Calculated properties

Task: estimate the HISS result for Sc₂Se₂Te (Immm).
Answer: calculated widest gap near the Fermi level 1.915 eV and calculated gap between filled and empty levels 1.915 eV